Simulation summary

According to r2SCAN, ScRh2NiB (P4/mmm, #123) (+1.5% isotropic strain within the (110) plane) has a strain normal to the (110) plane of -1.135 %.
According to PBEsol, Mg2NF (I4_1/amd, #141) (-2% isotropic strain within the (110) plane) has a strain normal to the (110) plane of 0.811 %.
At the HSE06 level, RbMgBi (P4/nmm) (-1.5% biaxial strain in the (110) plane) shows a strain normal to the (110) plane of 0.689 %.
According to r2SCAN, MnRh2Al3 (P4/mmm) (+1% biaxial strain in the (110) plane) has a strain normal to the (110) plane of -0.624 %.
At the r2SCAN level, Mo2IrSi3 (P4/mmm) (+2% biaxial strain in the (110) plane) shows a strain normal to the (110) plane of -2.207 %.
According to r2SCAN, rutile ruthenium(IV) oxide (+3% isotropic strain within the (110) plane) has a strain normal to the (110) plane of -1.370 %.
According to r2SCAN, HfTiN2O (I4mm) (+0.8% biaxial strain in the (110) plane) has a strain normal to the (110) plane of -0.397 %.
At the r2SCAN level, HfO2 (P42/nmc) (-1.5% biaxial strain in the (110) plane) shows a strain normal to the (110) plane of 0.592 %.
According to r2SCAN, Ir5Ni (P4/mmm, #123) (+2% isotropic strain within the (110) plane) has a strain normal to the (110) plane of -1.585 %.
At the r2SCAN level, Fe7Ga (I4/mmm) (+3% biaxial strain in the (110) plane) shows a strain normal to the (110) plane of -3.795 %.
At the r2SCAN level, Li2LaAlO4 (I-42m, #121) (+0.8% isotropic strain within the (110) plane) shows a strain normal to the (110) plane of -0.701 %.
According to r2SCAN, LuSc3S4F4 (I4mm, #107) (+1.5% isotropic strain within the (110) plane) has a strain normal to the (110) plane of -1.349 %.
According to r2SCAN, CaPtSiGe2 (I4mm, #107) (-1.2% isotropic strain within the (110) plane) has a strain normal to the (110) plane of 1.471 %.
According to r2SCAN, chalcopyrite zinc tin antimonide (-0.75% isotropic strain within the (110) plane) has a strain normal to the (110) plane of 0.476 %.
At the r2SCAN level, TiAl3-type Pd3In (I4/mmm, #139) (+2% isotropic strain within the (110) plane) shows a strain normal to the (110) plane of -2.102 %.